Simulation summary

We ran r²SCAN molecular dynamics on the recoil ejection of Hf from the surface of monoclinic HfO₂(-111) with oxygen replaced by sulfur at 0.8 per nm², starting from the clean surface (out-of-plane outward kick to Hf, recoil energy 17.93 eV, surface bonds 5 Hf-O and 1 Hf-S, 1.13 Å below the highest atom, 1.31 nm² cell, T 0 K, one MD run) and found that its PE gain (t = 13.46 fs) is 1.87 eV, its PE gain (t = 24.7 fs) is 3.63 eV, its PE gain (t = 39.48 fs) is 5.59 eV, its PE gain (t = 53.08 fs) is 7.49 eV, its PE gain (t = 70.91 fs) is 10.12 eV and its PE gain (t = 94.83 fs) is 12.12 eV.
We ran r²SCAN molecular dynamics on the recoil ejection of SiHBr from the surface of clean Si(100)-p(2×2) buckled-dimer surface after addition of 5.1 HBr per nm² (one run with SiHBr recoiling as a unit at an initial 10.37 eV along the outward normal, bound to the surface by 2 Si–Si bonds, its Si starting 2.12 Å below the uppermost atom, 1.18 nm² supercell at 0 K) and found that its PE gain (t = 13.53 fs) is 0.91 eV, its PE gain (t = 26.5 fs) is 2.20 eV, its PE gain (t = 39.7 fs) is 3.44 eV, its PE gain (t = 57.3 fs) is 5.03 eV, its PE gain (t = 74.9 fs) is 6.05 eV and its PE gain (t = 96.9 fs) is 7.11 eV.